DFT results

the monoclinic AgHgRbSe2 (010) surface [C2/m] (4.4 Å film) was studied in DFT (LDA), where its VBM depth below vacuum equals 4.9 eV. Within DFT-HSE06, the tetragonal Cs4O4Rh (100) surface [I4/m] (17.2 Å film) (remark: not the ground state) is found to have a VBM depth below vacuum of 2.8 eV. Sn_Ga in a sheet of AlGaSe3 (1 in 6) was studied in HSE12s, where its VBM depth below vacuum equals 6.3 eV. the orthorhombic HNSr (001) surface [Cmcm] (16.3 Å film) was studied in mBEEF, where its VBM depth below vacuum equals 2.9 eV. the orthorhombic ordered CdSe0.5Te0.5 (110) surface [Pmc21] (11.5 Å film) was studied in r2SCAN+rVV10, where its VBM depth below vacuum equals 5.7 eV. the cubic AuPSr (001) surface [P213] (13.1 Å film) was studied in DFT-HSE06, where its VBM depth below vacuum equals 4.0 eV. Within r2SCAN+D3(BJ), a two-dimensional structure of monoclinic AsO3Sb [P21/c] (2 layers) is found to have a VBM depth below vacuum of 6.1 eV. the monoclinic Ba2O7Ta2 (110) surface [C2/m] (18.6 Å film) was studied in DFT-HSE06, where its VBM depth below vacuum equals 7.1 eV. Within DFT-PBEsol, the tetragonal Cd3Mg2Se2Te3 (100) surface [I-4m2] (4.5 Å film) is found to have a VBM depth below vacuum of 5.7 eV. Within DFT-r2SCAN, the tetragonal Al2As2Ga3Sb3 (100) surface [I-4m2] (6.3 Å film) (remark: doubtful: the cells may differ in a second way, such as a distortion that only some of them made, so their differences needn't come from the stated change) is found to have a VBM depth below vacuum of 4.9 eV. Within DFT (LDA), a two-dimensional structure of triclinic F2NbS2 [P-1] (1 layer) is found to have a VBM depth below vacuum of 5.7 eV. Within r2SCAN+rVV10, the pseudo-scheelite CsIO4 (001) surface (14.4 Å film) is found to have a VBM depth below vacuum of 7.6 eV. Within DFT-HSE06, neutral Pd_Cl in a sheet of Cl2Pd (36-atom cell) (remark: doubtful) is found to have a VBM depth below vacuum of 6.8 eV. the tetragonal ordered MgS0.5Te0.5 (110) surface [I-42d] (8.6 Å film) was studied in DFT-HSE06, where its VBM depth below vacuum equals 6.4 eV. the orthorhombic AsCdNa (001) surface [Pnma] (8.0 Å film) was studied in MVS, where its VBM depth below vacuum equals 3.4 eV. Within mBEEF, the rhombohedral AuK5P2 (11-20) surface [R-3m] (13.9 Å film) is found to have a VBM depth below vacuum of 2.5 eV. the hexagonal AsCa2Cu2Sb (11-20) surface [P-6m2] (8.6 Å film) was studied in DFT-PBEsol, where its VBM depth below vacuum equals 4.0 eV. the orthorhombic Ba5Sb4 (001) surface [Cmce] (13.5 Å film) was studied in DFT-PBEsol, where its VBM depth below vacuum equals 2.6 eV. Within mBEEF, a two-dimensional structure of monoclinic Mo2S6W [Cm] (1 layer) is found to have a VBM depth below vacuum of 6.3 eV. Within DFT-HSE06, the monoclinic BiCuSe3Sn (001) surface [P21/m] (8.8 Å film) is found to have a VBM depth below vacuum of 5.0 eV. The (11-20) surface of BaSrPd2P2 [P-3m1] (8.3 Å film) was studied in HISS, where its VBM depth below vacuum equals 3.5 eV. the rhombohedral AuBa2IO2 (11-20) surface [R-3m] (4.3 Å film) was studied in revTPSS, where its VBM depth below vacuum equals 3.6 eV. Within HISS, a two-dimensional structure of rhombohedral GaGeSe [R-3m] (2 layers) is found to have a VBM depth below vacuum of 5.6 eV. The (100) surface of Rb2NiCl5 [I4mm] (14.1 Å film) was studied in DFT-PBEsol, where its VBM depth below vacuum equals 6.2 eV.